Computed values

r2SCAN molecular dynamics gives the recoil ejection of H from the surface of Si(111) with a monolayer of H in on-top sites (one per top-layer Si) (outermost H held by 1 H-Si bond to the surface, knocked at 50° to the outward normal with a random open azimuth, 4.932 eV recoil, single trajectory, 1.15 nm² slab cell, 0 K) a maximum restoring force F_max on H of 2.67 eV/Å, a displacement of H along the outward surface normal at the maximum restoring force of 0.39 Å, an outgoing angle θ_out measured from the normal as the H gets clear of the surface of 76 °, a lateral kinetic energy of the H atom as it clears the surface of 1.28 eV, a slab kinetic energy as the H atom clears the surface of 0.03 eV and a Δr_max of the slab atoms as the ejected H comes clear of 0.09 Å.
r2SCAN molecular dynamics predicts that the recoil ejection of H from the surface of AlN(0001) surface with OH on 75 % of the outermost Al atoms and H2O on the remaining 25 % (PKA: outermost H with 1 H–O bond to the surface, E_PKA = 6.205 eV, direction: outward normal, cell: 1.00 nm², temperature: 0 K, one trajectory) has a maximum restoring force F_max on H of 5.69 eV/Å, a displacement of H along the outward surface normal at the maximum restoring force of 0.62 Å, an outgoing angle θ_out measured from the normal as the H gets clear of the surface of 52 °, a lateral kinetic energy of the H atom as it clears the surface of 0.43 eV, a slab kinetic energy as the H atom clears the surface of 0.14 eV and a Δr_max of the slab atoms as the ejected H comes clear of 0.36 Å.